Calculated properties

BiMgSc [P4/nmm, #129] by SG4 → C33 109.7 GPa, C44 11.56 GPa, Poisson's ratio (Voigt–Reuss–Hill average) 0.312, longitudinal sound velocity vl (polycrystalline) 3.488 km s⁻¹, transverse sound velocity vt of the polycrystalline aggregate 1.822 km s⁻¹, θD from elastic constants 208.1 K
AsRhS [Pmn2₁, #31] by HSE06 hybrid DFT → calculated energy gap 0.83 eV [expt.: AsRhS (phase not stated): band gap = 1.2 eV]
CuMg₄S₅ [Immm, #71] by PBEsol+DMFT → calculated energy gap 0.00 eV
CoSi₂Ti₂ [C2/m, #12] by PET-OMat-S (machine-learned potential) → compression modulus 160 GPa
ordered Cd₀.₇₅Hg₀.₂₅S [Amm2, #38] by r2SCAN meta-GGA → effective mass of electrons 0.13 m0
CrN₅Nb₂Ti₂ [R3m, #160] by r2SCAN meta-GGA → formation energy per atom -1.38 eV per atom
BaIn₆Sn₂ [P4/mmm, #123] by HSE06 hybrid DFT → volume per atom 29.8 Å³ per atom
Ga2AlNAs2 [P-3m1] by HSE06 hybrid DFT → calculated energy gap 0.00 eV
Be₄HgSeTe₄ [Cm, #8], at 4.5 GPa by DFT (PBEsol) → calculated energy gap 0.70 eV
PtRh₆ [C2/m, #12] by HSE06 hybrid DFT → volume per atom 13.7 Å³ per atom
AgCoS₂ [P6₃/mmc, #194] by PBEsol+DMFT → maximum PM-phase persistent d-shell moment 0.046 μ_B, highest instantaneous on-site magnetic moment of the d electrons 1.256 μ_B
CaHgKSb [P4̄3m, #215] by DFT (PBEsol) (remark: doubtful) → effective mass of electrons 0.38 m0